monoclinic hafnium dioxide, interstitial titanium atom (Tiᵢ), M_tot = 0 μ_B at q = 0, M_tot = 1 μ_B at q = -1
functional: HISS
remark: the spin is unsure; a lower electronic state was found; the host also self-traps holes; such values missed their lab check
vertical emission energy for radiative hole capture at charge state -1: 4.99 eV